LAK on r2SCAN geometries gives an In atom (bonded to 5 O; 2.66 Å from the defect) at interstitial H (charge +1; as a hydroxyl; nearest metals Zn at 2.3 Å, In at 2.6 Å, In at 2.7 Å, In at 2.8 Å and In at 3.0 Å) in indium zinc oxide (amorphous, 2 In per 1 Zn) (remark: such values missed their lab check, which had only other elements; a learned potential made the glass; the sign means little, as η is near 1) a ¹¹⁵In NQCC (C_Q) of -208 MHz.
r2SCAN+rVV10//rev-vdW-DF2 gives TiCl4* → TiCl3* + Cl* on Si/Ti-terminated Ti5Si3(0001) (remark: this method puts whole depositions too far uphill; run without spin, with rev-vdW-DF2's change with spin added; the program warned about an electronic state) an energy of reaction with all species adsorbed separately of -2.37 eV.
HSE06 on r2SCAN geometries gives Si interstitial at the C core of the vacancy-type Frank partial in SiC (carborundum) (space group P63mc) (4H, 1/4[0001] Burgers vector, ⟨11-20⟩ line, (0001) fault, lowest core configuration found, one defect per 12.3 Å of dislocation line) (remark: the same calculation in r2SCAN missed its lab check in Si; may include the metastable core's own relaxation) a segregation energy from the bulk (charge state +2) to the dislocation core (charge state +1), Fermi level at mid-gap, sign chosen so that positive means attraction of 7.17 eV, a dislocation binding energy of the defect with charge +2, positive if attractive of 6.73 eV and a dislocation binding energy of the defect with charge 0, positive if attractive of 8.24 eV.
HSE06 predicts that the cobalt interstitial in rhombohedral barium metatitanate (remark: a lower state may be missing; less sure for a partly filled d or f shell; the host's gap is unsure; this method missed its lab check) has a trap level Et − Ev (2+/3+) of 1.84 eV, a trap depth Ec − Et (2+/3+) of 2.32 eV, a trap level Et − Ev (+/2+) of 3.14 eV and a trap depth Ec − Et (+/2+) of 1.02 eV.
r2SCAN+rVV10//rev-vdW-DF2 gives acac dissociation from adsorbed Al(acac)(CH3)2 to Al(CH3)2* + acac* on Al-terminated Ni2Al3(10-11) (acac: acetylacetonate) (remark: the same calculation in rev-vdW-DF2 missed its lab check; DFT didn't follow the whole path) an activation energy (Ea) relative to the adsorbed reactant state of 1.35 eV and a saddle-point energy with respect to the gaseous reactant of -1.60 eV.
PBEsol + Kubo-Greenwood gives randomly distributed Pt_Ir substitutional defects in Ir (iridium) (space group Fm-3m) (defect-to-lattice-site ratio 5.8:100, frozen ions, orientationally averaged) (remark: spin-orbit coupling, which is left out, would probably raise it) a residual (zero-temperature) resistivity of 3.5 μΩ cm and a residual resistivity per unit defect concentration of 0.61 μΩ cm per % of sites.
r²SCAN gives a near-interface O vacancy complexed with 2 H atoms at a-SiO2/β-Ga2O3(-201) (1.0 Å into β-Ga2O3 from interface 1) (remark: one site in one model; not checked against measurements) a total detachment energy of 2 H to free atoms at unchanged charge state +1 of 5.91 eV, a total detachment energy of 2 H to free atoms at unchanged charge state 0 of 4.80 eV and a binding energy (positive if bound) relative to 2 free H atoms (Fermi level at the CBM of β-Ga2O3) of 4.80 eV.
harmonic transition-state theory on r2SCAN+rVV10//rev-vdW-DF2 gives the reaction AlH(CH3)2* → Al(CH3)2* + H* on Al-terminated γ-TiAl(110) precovered with 8.8 Cl per nm² (A = 1.37 nm²) (remark: the same calculation in rev-vdW-DF2 missed its lab check on clean surfaces' barriers; the surface itself rearranges; the layer rearranges into a lower form than its reference; it may split as it lands; the layer has a lower arrangement that the search missed; counts from the reactant's rearranged layer; the top may be too high, as its layer is in a higher form than the reactant's; the search may have missed a lower arrangement of the layer; may include a further rebuilding of the surface; the layer is metastable; the slab's lower magnetic state isn't used) a log₁₀ of the forward rate constant kf (s⁻¹) at 200 °C of 6.0, a log₁₀ of the forward rate constant kf (s⁻¹) at 300 °C of 7.2 and a log₁₀ of the forward rate constant kf (s⁻¹) at 400 °C of 8.0.
r2SCAN+rVV10//rev-vdW-DF2 gives the reaction Ru(dmbd)(CO)3* → Ru(dmbd)(CO)2* + CO* on Ru(10-15) precovered with 5.9 NH per nm² (1.69 nm² cell, dmbd: 2,3-dimethylbutadiene) (remark: the same calculation in rev-vdW-DF2 missed its lab check on clean surfaces' barriers; the layer rearranges into a higher form than its reference, and a lower one may exist; an adsorbed state may be short-lived; the barrier may be far too high, as the path may not begin at the reactant's lowest pose; the search may have missed a lower arrangement of the layer; the barrier may be far too high, as the top wasn't joined to the reactant; no saddle, as the path falls straight to the products) a ΔE_max of the proposed path vs. adsorbed reactant of 0.59 eV.
B3LYP-D4/C-PCM gives the transition state in the aqueous oxidation of the Ge-Ge bond of Ge(GeH3)3-GeH3 (a cluster model of germanium) by H2O2 (3 further explicit waters, etchant at 1 mol/L, one-step oxidation; at this point: 2 Ge-O bonds form, Ge-Ge breaks and O-O breaks) a Ge–Ge distance to the leaving group of 2.523 Å, a magnitude of the imaginary frequency ν‡ of 470 cm^-1, an interatomic distance r(Ge-O) for the developing bond of 2.618 Å and an angle between the forming bond and the leaving-group bond of 52 deg.
r2SCAN+rVV10 gives a surface Hf atom (bonded to 5 O, and to S of the adsorbate; 1.7 Å below the adsorbate-free surface's top heavy atom) beside reacted EtSH (split into C2H5S (on Hf) and H (on O)) on bare amorphous HfO2 (coverage 0.84 per nm²) (remark: one small patch, and a learned potential made the glass; other products may be lower) a min. Hf-O bond distance of 2.03 Å, a largest bonded Hf–O distance of 2.23 Å and a hafnium–sulfur bond distance to the adsorbate of 2.46 Å.
r2SCAN+rVV10//rev-vdW-DF2 predicts that the reaction Si2H6* → SiH3SiH2* + H* on Si-terminated tetragonal MoSi2(112) precovered with 3.6 (Cp) per nm² (A = 1.65 nm²) (remark: not checked against measurements; the search may have missed a lower arrangement of the layer) has an energy of reaction with all species adsorbed separately of 0.00 eV.